Crystal & Case & Functional & Remark & log10[uptake rate on Ru(0001) / uptake rate on InGaZnO$_{4}$] at 150 °C & log10[uptake rate on Ru(0001) / uptake rate on InGaZnO$_{4}$] at 250 °C & log10[uptake rate on Ru(0001) / uptake rate on InGaZnO$_{4}$] at 350 °C \\
\hline
bare Ru(0001) versus amorphous InGaZnO4 with 6.9 OH per nm² & initial uptake of bis(ethylcyclopentadienyl)ruthenium with no inhibitor, precursor at 10 Pa & transition-state theory on rev-vdW-DF2//r2SCAN+rVV10 (no better than guessing on published processes) & this method missed its lab check on sticking probabilities; first steps on ideal surfaces, not a film's selectivity; one patch of a glass that a learned potential made; the slab has a lower form; this approach missed its lab check on selectivity; uptake on Ru(0001) may be too high & 20.3 & 16.4 & 13.7 \\